Computed values

[r2SCAN] Co2CrTi3 (Cmmm) (remark: 70% if the elements aren't told apart): fraction of the Wulff shape covered by the predominant {hkl} family = 39 %
[r2SCAN+rVV10] In4SbTe3 (I4/mmm) (remark: 74% if the elements aren't told apart): fraction of the Wulff shape covered by the predominant {hkl} family = 50 %
[r2SCAN+rVV10] In4HgTe2Se (P2/m) (remark: 57% if the elements aren't told apart): fraction of the Wulff shape covered by the predominant {hkl} family = 39 %
[r2SCAN+rVV10] Ba2ZnIn3 (Cm) (remark: 51% if the elements aren't told apart): fraction of the Wulff shape covered by the predominant {hkl} family = 28 %
[r2SCAN+rVV10] Tb4P3S (I4/mmm) (remark: 100% if the elements aren't told apart): fraction of the Wulff shape covered by the predominant {hkl} family = 67 %
[r2SCAN] Sc3As2S (Immm) (remark: 100% if the elements aren't told apart): fraction of the Wulff shape covered by the predominant {hkl} family = 67 %
[r2SCAN] Nb3GaSi (Cmmm) (remark: 51% if the elements aren't told apart): fraction of the Wulff shape covered by the predominant {hkl} family = 26 %
[r2SCAN] Ti16C5N3 (Cm) (remark: 65% if the elements aren't told apart): fraction of the Wulff shape covered by the predominant {hkl} family = 22 %